| Formula | Case | Theory | Remark | Result |
|---|---|---|---|---|
| transition state of the gas-phase ligand exchange Nb((CH3)3CN)(N(CH3)2)3 + BCl3 → Nb((CH3)3CN)(N(CH3)2)2Cl + BCl2N(CH3)2 | 2-step reaction in the singlet state, step 2 | ωB97X-D3(BJ) | - | Nb-N distance (bond that the reaction breaks) 2.66 Å; Nb-N Mayer bond order (bond that the reaction breaks) 0.17; B-Cl distance (bond that the reaction breaks) 2.73 Å; B-Cl Mayer bond order (bond that the reaction breaks) 0.14; Nb-Cl distance (bond that the reaction forms) 2.45 Å; Nb-Cl Mayer bond order (bond that the reaction forms) 0.82 |
| reaction Rh(Me-amd)(CO)2(g) + O2(g) → Rh(s) + CH3NC(CH3)NCH2(g) + 2 CO2(g) + 1/2 H2(g) | Me-amd: N,N'-dimethylacetamidinate | ωB97M-V with measured sublimation enthalpies | this method missed its lab check | reaction enthalpy at 298 K -4.63 eV |